Calculations on RbAg2AuS2 (C2/m) with hybrid DFT (HSE06) yield a unit cell dimension a of 10.59 Å, a b of 5.878 Å, a c lattice constant of 5.990 Å, a crystal density of 5.010 g/cc, a nearest-neighbor distance averaged over all atoms of 2.574 Å and an average distance d<sub>avg</sub> from Rb to the 18 nearest atoms of 4.066 Å. Calculations on Lu<sub>3</sub>AuO<sub>6</sub> (No. 2) with hybrid DFT (HSE06) yield a crystal density of 10.50 g/cc, a nearest-neighbor distance averaged over all atoms of 2.085 Å, a unit cell dimension a of 3.483 Å, a b of 5.455 Å, a c lattice constant of 6.971 Å and an avg. NN distance at the Au site (4 neighbors) of 1.990 Å. With DFT (PBEsol), we obtain for NbPt<sub>2</sub>Al (No. 123) (remark: without LO-TO splitting) a maximum zone-center phonon frequency (no LO-TO splitting) of 328 cm⁻¹. Calculations on ordered Sn<sub>0.3</sub>Si<sub>0.7</sub> (No. 119) with DFT (PBEsol) (remark: without LO-TO splitting) yield a maximum zone-center phonon frequency (no LO-TO splitting) of 461 cm⁻¹.